First-principles data

| Compound | Symmetry | Functional | Shear modulus G [GPa] | Young's modulus E [GPa] |
|---|---|---|---|---|
| Ta2VOs | Fm-3m, No. 225 | r²SCAN | 107 | 281 |
| SrNi2(AsO4)2 | I4_1cd, No. 110 | r²SCAN+U | 54 | 139 |
| K2Zn5As4 | Cmcm, No. 63 | r²SCAN | 28 | 71 |
| Hf2TiCo2Si3 | Cmcm, No. 63 | r²SCAN | 109 | 270 |
| ZrNiIr | Imma, No. 74 | GGA-PBEsol | 102 | 266 |
| CaFe2I8 | C2/m | r²SCAN | 3 | 7 |
| Hf3Ga3C5 | P6_3/mmc, No. 194 | r²SCAN | 153 | 365 |
| SbAsSe3 | P2_1/c, No. 14 | r²SCAN+rVV10 | 14 | 34 |
| HgBiAs | P3m1 | r²SCAN+rVV10 | 14 | 36 |
| CdSb2O4 | P4_2/mbc, No. 135 | r²SCAN | 12 | 33 |
| Pd5Se4 | P2_1/c, No. 14 | r²SCAN | 30 | 82 |
| HgAs | P-3m1, No. 164 | r²SCAN+D4 | 12 | 30 |
| Sc5Sb2Te | Pnma, No. 62 | r²SCAN+rVV10 | 44 | 111 |
| Sc2InSe | P6_3/mmc, No. 194 | r²SCAN | 43 | 107 |
| Rh5Al2As | Pbam, No. 55 | r²SCAN | 86 | 228 |
| Mn2Fe5Al | P4/mmm, No. 123 | r²SCAN | 77 | 198 |